{"compound": "LaNi2Ge", "space_group": "R-3m", "method": "rev-vdW-DF2", "remark": "doubtful: the average over energy may be far from the value at the Fermi level itself, and can even change the other way", "near-Fermi-level density of states (DOS, window half-width ≈ 0.2 eV) [states/eV per atom]": 0.731}
{"compound": "YAu2Si2", "space_group": "I4/mmm", "method": "r²SCAN", "mean atomic volume [Å^3/atom]": 18}